{"compound": "a shorted capacitor of polar (Pca21) Hf0.5Zr0.5O2 (001) between W(110) electrodes", "system": "8 cation planes thick, ordered alloy, bcc W strained to fit the film, abrupt single-domain model, polarization counted from cubic fluorite, polarized from bottom to top, with one added O atom between cation planes 1 and 2 from the bottom, one per 79 Å², neutral cell, planes counted from the interface that the polarization points away from", "method": "r2SCAN+rVV10", "remark": "not checked against measurements", "out-of-plane component of the cation–anion relative polar displacement for cation layer 2 [angstrom]": 0.30, "out-of-plane component of the cation–anion relative polar displacement for cation layer 3 [angstrom]": 0.25, "out-of-plane component of the cation–anion relative polar displacement for cation layer 4 [angstrom]": 0.26, "out-of-plane component of the cation–anion relative polar displacement for cation layer 5 [angstrom]": 0.27, "out-of-plane component of the cation–anion relative polar displacement for cation layer 6 [angstrom]": 0.27, "out-of-plane component of the cation–anion relative polar displacement for cation layer 7 [angstrom]": 0.27}
{"compound": "polar Pca2_1 Hf0.5Zr0.5O2(001) slab between the Ti faces of two TiN(111) electrodes shorted together", "system": "8 cation planes thick, ordered alloy, rock-salt TiN strained to fit the film, abrupt single-domain model, polarization counted from cubic fluorite, with Ta in place of the metal of the electrode's first plane at its top interface, polarized away from the top interface, planes counted from the interface that the polarization points away from", "method": "r2SCAN+rVV10", "remark": "not checked against measurements; the film became distorted at an interface", "out-of-plane component of the cation–anion relative polar displacement for cation layer 2 [angstrom]": 0.24, "out-of-plane component of the cation–anion relative polar displacement for cation layer 3 [angstrom]": 0.26, "out-of-plane component of the cation–anion relative polar displacement for cation layer 4 [angstrom]": 0.26, "out-of-plane component of the cation–anion relative polar displacement for cation layer 5 [angstrom]": 0.26, "out-of-plane component of the cation–anion relative polar displacement for cation layer 6 [angstrom]": 0.26, "out-of-plane component of the cation–anion relative polar displacement for cation layer 7 [angstrom]": 0.17}